{"formula": "P42/nmc-phase HfO2 whose cation sites are 18.8% Eu and whose O sites are 4.69% vacant, the vacancies compensating the dopant", "case": "zero stress, one Hf26Eu6O61 special quasirandom structure (SQS)", "xc": "PBEsol", "remark": "not checked against measurements; the tetragonal cell is distorted, and is tetragonal only on average; nearer to cubic than to tetragonal", "direction-averaged optical permittivity": 5.01}
{"formula": "Si0.5Ge0.5(100)-(2×1), with one H on each dimer atom, then modified (added O: 13.1 per nm²)", "case": "recoil ejection of SiO from the surface, kick along the outward normal to the group SiO as a whole with ligands that it shared with its neighbours, which has 3 Si-O and 1 O-Si bonds to the surface and whose Si lies 4.83 Å below the highest atom, 1.22 nm² cell at 0 K, one trajectory after a recoil of 22.4 eV", "xc": "r2SCAN molecular dynamics", "SiO center-of-mass kinetic energy along the surface normal at 224.56 fs [eV]": 0.53}
{"formula": "surface reaction Al(N(CH3)2)Cl(ads) → AlCl(ads) + N(CH3)2(ads) on aluminum-terminated NiAl(100)", "xc": "optB88-vdW//rev-vdW-DF2", "remark": "this method puts whole depositions too far uphill", "surface reaction energy ΔE, each adsorbate in its own cell [eV]": -0.14}
{"formula": "adsorbate-free m-HfO2(-111)", "case": "etch step Cl2(g) → Cl (on 1 Hf and 1 O) + Cl (on 1 Hf), with the surface's Hf-O parted (Cl2 breaking its Cl-Cl bond), A = 1.31 nm² per surface cell", "xc": "rev-vdW-DF2//r2SCAN+rVV10", "remark": "not checked against measurements", "adsorption energy of the unreacted molecule (negative = exothermic) [eV]": -0.66, "reaction energy referenced to the separated reactants [eV]": -0.68}
{"formula": "shorted capacitor of tetragonal (P42/nmc) ZrO2 (100) between RuAl(110) electrodes", "case": "8 cation planes thick, clamped to the polar phase's lattice, pseudocubic indices, fourfold axis in the plane along the polar phase's long axis, CsCl-type RuAl strained to fit the film, abrupt single-domain model, at the narrower of its two interfaces", "xc": "r2SCAN+rVV10", "remark": "not checked against measurements", "distance between the film's outermost cation plane and the first electrode plane [Å]": 2.53, "interface-plane rumpling on the electrode side [Å]": 0.57, "Q_Bader/A of the electrode's nearer half [e/nm²]": 2.71, "mean Bader charge q_Bader of the film's outermost O [e]": -1.42, "furthest extent of the film's oxygen beyond its last cation layer towards the electrode [Å]": 1.25}
{"formula": "zinc-blende ZnSe", "sg": "#216", "case": "Cr substitutional on Zn (Cr_Zn), M_tot = 4 μ_B at q = 0, M_tot = 5 μ_B at q = -1", "xc": "r2SCAN", "mass-weighted displacement ΔQ between charge states 0 and -1 [amu^½ Å]": 2.85, "maximum atomic displacement between charge states 0 and -1 [Å]": 0.10}
{"formula": "decomposition of SiH3N(CH3)2* to N(CH3)2* + SiH3* on t-WSi2(112) with Si termination and a precoverage of 14.5 F/nm²", "case": "lateral cell area: 1.24 nm²", "xc": "rev-vdW-DF2", "remark": "the layer has a lower arrangement that the search missed; the barrier may be too high, as the path starts above the reactants' lowest state; the surface itself rearranges; the layer rearranges into a higher form than its reference, and a lower one may exist; may include a further rebuilding of the surface", "d(N–Si) at the transition state for the bond being cleaved [Å]": 2.47, "ν‡ (magnitude of the imaginary frequency, fixed slab) [cm^-1]": 127, "total net Bader charge of the adsorbed species in the TS geometry [e]": -0.20, "ΔZPE‡ (forward) [eV]": -0.10}
{"formula": "clean Ir(111)", "case": "ordered monolayer of the alkyne C12H5F17 (R-C≡CH → RCC* + ½ H2, R = 1H,1H,2H,2H-perfluorodecyl), molecular coverage 2.24 nm⁻², 1 per periodic cell", "xc": "rev-vdW-DF2", "remark": "this kind of calculation missed its lab check; such changes were mostly too negative", "work function shift relative to the uncoated surface [eV]": -0.50}
{"formula": "HZO (HfZrO4)", "sg": "#7", "case": "Ti substitutional on Hf (Ti_Hf), M_tot = 1 μ_B at q = +1, M_tot = 0 μ_B at q = 0", "xc": "HISS", "remark": "the same atoms are lower as another defect; such values missed their lab check", "Eem for electron capture at q = +1 (vertical, if radiative) [eV]": 4.00}
{"formula": "MoF6 adsorbate on Si-terminated Mo3Si(110) bearing 7.4 Cl atoms nm⁻²", "case": "lateral cell area: 1.35 nm²", "xc": "optB88-vdW//rev-vdW-DF2", "remark": "the same calculation in rev-vdW-DF2 missed its lab check on clean surfaces; the layer rearranges into a higher form than its reference, and a lower one may exist", "adsorption energy E_ads (negative = bound) [eV]": -1.04, "E_ads − E_ads(clean surface), positive if weaker [eV]": 1.18}
{"formula": "OH⁻ attack on a Si(OSiH3)F2-OSiH3 cluster representing SiO2 with Si–O bond rupture in aqueous medium", "case": "no additional explicit waters, 1 M etchant, associative pathway", "xc": "LC-ωPBE-D3(BJ)/SMD//B3LYP-D4", "remark": "this method missed its lab check; with so few waters the separated reactants lie too high, so the etchant seems too reactive", "complexation free energy at 25 °C (reactant complex minus separated reactants) [kJ mol⁻¹]": 21.2, "G(TS1) − G(separated reactants) for Si–O formation at 25 °C [kJ mol⁻¹]": 44.2, "Gibbs energy of the addition intermediate at 25 °C measured from the isolated reactants [kJ mol⁻¹]": -106.7, "G_rel of transition state 2 (H transfer and Si–O bond rupture, 25 °C, zero at the isolated reactants) [kJ mol⁻¹]": -30.8, "Gibbs free energy of the product complex relative to the separated reactants at 25 °C [kJ mol⁻¹]": -70.9}
{"formula": "layered hexagonal (held flat) GaN with Mg on 16.7% of the cation sites and Ti on 16.7% of the cation sites", "case": "clamped to the wurtzite phase's (0001) plane at +2% biaxial strain, one quasi-random Ga32Mg8Ti8N48 cell", "xc": "r2SCAN", "remark": "not checked against measurements", "total energy difference with respect to the wurtzite-phase film [meV per formula unit]": 273.7}
{"formula": "quartz (silica)", "sg": "#154", "case": "Hf–Zr complex (Hf_Si–Zr_Si), charge +1, spin 1/2, about C1 symmetry, nucleus: Zr with 6 O at 1.90 to 2.82 Å, part of the defect, 2.19 Å from the atom with the most spin", "xc": "PBEsol on HSE06 geometries", "⁹¹Zr quadrupole coupling constant CQ [MHz]": -62.2, "net unpaired spin inside the atomic Voronoi polyhedron [electrons]": -0.016}
{"formula": "Mo→Al substitution (Mo in place of Al) at the Σ3 (111)[1-10] symmetric tilt GB in CsCl-structure IrAl", "case": "1 solute atom per 0.62 nm²", "xc": "RPBE", "remark": "not checked against measurements; the fracture surfaces are metastable", "change in Griffith work of interfacial separation per solute atom (Rice-Wang, negative if embrittling), solute at the energetically preferred site on either fracture surface [eV]": 0.35}
{"formula": "2H-molybdenum disulfide", "case": "N–O complex (N_S–O_S), 2H structure, cell fixed at measured values, net charge -1, local symmetry C_3v", "xc": "HSE06", "average N–Mo bond length over 3 bonds to the defect N [Å]": 2.006, "average O–Mo bond length over 3 bonds to the defect O [Å]": 2.064}
{"formula": "aqueous cleavage of the Si-H bond of Si(OSiH3)(SiH3)2-H (a cluster model of silicon's native oxide) by HF with H3O⁺", "case": "associative reaction path, 1 M etchant as a preformed complex, 3 added explicit waters", "xc": "ωB97M-V/C-PCM//B3LYP-D4", "remark": "this method missed its lab check", "complexation free energy at 25 °C (reactant complex minus separated reactants) [kJ mol⁻¹]": 36.6, "G(TS1) − ΣG(isolated reactants) at 25 °C (Si–F bond formation and 2 H transfers) [kJ mol⁻¹]": 68.8, "free-energy difference at 25 °C (first intermediate, an adduct, minus separated reactants) [kJ mol⁻¹]": 56.7, "ΔG‡(TS2, H transfer) measured from the separated reactants at 25 °C [kJ mol⁻¹]": 72.3, "Gibbs free energy of the second intermediate (adduct) relative to the separated reactants at 25 °C [kJ mol⁻¹]": 67.6, "Gibbs free energy of TS3 relative to separated reactants (Si–H cleavage and H transfer, 25 °C) [kJ mol⁻¹]": 99.0}
{"formula": "amorphous oxide of Ga and Zn in the atomic ratio 2:1", "case": "96 O atoms, melt-quench model no. 4, without defects", "xc": "r2SCAN with semicore states", "remark": "such values missed their lab check; a learned potential made the glass", "overall mean magnitude of the ¹⁷O NMR quadrupolar coupling C_Q [MHz]": 4.75, "magnitude of the ¹⁷O quadrupole coupling constant C_Q averaged over the 4 atoms with 2 metal nearest neighbors [MHz]": 4.87, "magnitude of the ¹⁷O quadrupole coupling constant C_Q averaged over the 80 atoms with 3 metal nearest neighbors [MHz]": 5.12, "magnitude of the ¹⁷O quadrupole coupling constant C_Q averaged over the 12 atoms with 4 metal nearest neighbors [MHz]": 2.31}
{"formula": "clean Si(001)-2×1", "case": "band of the symmetric C-H stretch of CH3 bonded to Ge (one mode per cell) at the reacting site after the step GeH3CH3(g) → GeH2CH3* + H* (at the two atoms of one dimer (bare Si and bare Si)), 2.4 nm² cell", "xc": "rev-vdW-DF2", "remark": "the product may have lower forms", "wave number (harmonic) [cm^-1]": 2941}
{"formula": "transition state of the gas-phase protolysis MoCp2Cl2 + HCOOH → Mo(HCOO)CpCl2 + CpH", "case": "triplet PES", "xc": "ωB97X-D3(BJ)", "r(H–C) for the bond being formed [Å]": 1.38, "Mayer bond order of the forming H-C bond": 0.47}
{"formula": "migration of Hf along a Σ3 [1-10](111) symmetric tilt grain boundary in fcc-Cu", "xc": "PBEsol", "remark": "the same calculation in r2SCAN missed its lab check", "activation energy for migration of the Hf–vacancy pair on Cu sites along [1-10] [eV]": 0.70, "activation energy for migration of the Hf–vacancy pair on Cu sites along [11-2] [eV]": 0.70}
{"formula": "MgZnO2 in space group Pmc2₁ doped to 1.3×10²¹ cm⁻³ with Hf on the Mg sublattice (6.25% of sites)", "case": "neutral dopants arranged periodically in an ordered alloy, fixed undoped r2SCAN cell, without spin-orbit interaction", "xc": "LAK on r2SCAN geometries", "remark": "not checked against measurements", "EF − EC (undoped host with the same number of electrons in jellium) [eV]": 1.560}
{"formula": "the gas-phase abstraction MoOCl3 + SiCl3 → MoOCl2 + SiCl4", "xc": "r2SCAN-D4//ωB97X-D3(BJ)", "remark": "the same calculation in ωB97M-V missed its lab check on activation energies", "activation enthalpy at 298 K relative to the separated reactants on the triplet surface [kJ mol⁻¹]": -41.2}
{"formula": "wurtzite aluminum nitride", "sg": "#186", "case": "Ga–H complex (Ga_Al–H_i), charge -1, Cs symmetry, local vibrational mode: the 3rd highest of 3", "xc": "RPBE at r2SCAN's lattice", "wave number within the harmonic approximation [cm^-1]": 1346}
{"formula": "hexagonal lanthanum oxide", "sg": "#164", "case": "Al–Sr complex (Al_La–Sr_La), charge -1, C1 but nearly Cs symmetry, local vibrational mode: the 3rd highest of 4", "xc": "RPBE at r2SCAN's lattice", "remark": "its lab check passed, but had no case like this", "wave number within the harmonic approximation [cm^-1]": 641}